According to PBE, β-Ge$_3$N$_4$ [P6$_3$/m, No. 176] has a lowest optical phonon at the zone centre (negative if imaginary) of 106.1 cm⁻¹.
According to rev-vdW-DF2, a freestanding sheet of GeSeSnTe (uniaxial strain ε$_{xx}$ = +0.8%, x ∥ shortest lattice vector) (remark: doubtful) has an ionization energy of 4.09 eV.